Simulation summary

We ran PET-MAD-S 1.6 (machine-learned potential) on Na2BeGeSe4 (No. 82) and found that its volume is 24.2 Å³ per atom.
We ran r2SCAN+D4 on Mg2Hg4Se5S (No. 8) (under biaxial strain of +0.75% in the (100) plane) and found that its volume is 27.6 Å³ per atom.